Task: estimate the rSCAN result for C10H8N2 in P21/c (+1% uniaxial strain along [001]) (remark: doubtful).
Answer: harmonic mean of the directional hole effective masses 4.467 m_0

Task: estimate the r2SCAN+SOC result for BaZnSb2 in P4/nmm, No. 129 (under biaxial strain of +0.8% in the (001) plane).
Answer: mean atomic volume 30.7 Å3/atom

Q: What does r²SCAN give for Pb4CdTe5 in C2/m, No. 12?
A: The theoretical band gap E_g is 0.56 eV.

Q: What does HSE06+D3 give for C14H12F4Br2N2 in P21/c?
A: The theoretical direct band gap is 4.655 eV.

Q: What does optB88-vdW give for Zr5Zn2Al in I4/mmm, No. 139 (remark: doubtful: it includes the strain energy of another functional's geometry)?
A: The formation energy per atom is -0.29 eV atom⁻¹.

Q: What does LDA give for Ba2CuBr6 in I4/mmm?
A: The electronic DOS in a window of about ±0.2 eV centered on the Fermi energy is 0.318 states/eV per atom.

Task: estimate the GGA-PBEsol result for Fe2IrCo2NiGa2 in P-4m2.
Answer: bulk modulus 215 GPa

Q: What does BEEF-vdW give for Ca2MnBr6 in R-3?
A: The polycrystalline shear modulus in the Voigt-Reuss-Hill approximation is 6.88 GPa, the Young's modulus E in the Hill approximation is 17.67 GPa, the single-crystal elastic constant C11 is 38.62 GPa, the single-crystal elastic constant C12 is 10.95 GPa, the single-crystal elastic constant C13 is 5.70 GPa and the single-crystal elastic constant C33 is 15.40 GPa.